First-principles data

optPBE-vdW run on (10-11)-oriented N2 P1 U2 surface (P-3m1), d_slab = 5.8 Å (remark: doubtful: it includes the strain energy of another functional's geometry) finished: surface energy = 2.0 J/m²
r²SCAN+rVV10 run on Ni3Cu5In4 (P-3m1), (10-10) surface, 7.4 Å film finished: surface energy = 1.5 J/m²
MEAM (force field) run on Zr4Ag (I4/mmm), (001) surface, 10.6 Å film finished: surface energy = 2.4 J/m²
PBEsol run on InNiO3 (Pnma), (001) surface, 10.2 Å film (remark: doubtful) finished: surface energy = 1.3 J/m²
HSE06 run on ScBiS2 (C2/c), (010) surface, 5.5 Å film (remark: doubtful: it includes the strain energy of another functional's geometry) finished: surface energy = 0.6 J/m²
PBEsol run on Ti6WO12 (R-3), (10-11) surface, 11.3 Å film finished: surface energy = 0.7 J/m²
PET-OMat-S (machine-learned potential) run on (101)-oriented Ga4 Mn2 Y1 surface (I4/mmm), d_slab = 8.0 Å finished: surface energy = 1.0 J/m²
r²SCAN+rVV10 run on (010)-oriented Al2 In3 N2 P3 surface (Imm2), d_slab = 3.8 Å finished: surface energy = 0.9 J/m²
vdW-DF-cx run on Hf3C2N (P-3m1), (10-10) surface, 11.2 Å film (remark: doubtful: it includes the strain energy of another functional's geometry) finished: surface energy = 4.4 J/m²
r2SCAN run on (101)-oriented Ca1 Co2 Sb2 surface (I4/mmm), d_slab = 11.8 Å finished: surface energy = 0.8 J/m²
LDA run on (001)-oriented Ge1 Ni2 Si1 surface (P21/m), d_slab = 17.0 Å (remark: doubtful: it includes the strain energy of another functional's geometry) finished: surface energy = 1.8 J/m²
PBEsol run on (100)-oriented Ge2 Hf1 Ni2 surface (P4/nmm), d_slab = 5.6 Å finished: surface energy = 1.8 J/m²